DFT results

compound & functional & remark & enthalpy of activation, ΔH‡, at T = 298 K for a single step, with separated reactants as the zero of enthalpy [kJ mol⁻¹] \\
\hline
gas-phase reaction SiH3(NEt2) + HF → SiH3F + HNEt2 & r2SCAN-D4//PBE0-D3(BJ) & not checked against measurements; the barrier from the reactants' complex may be much higher & -6.0 \\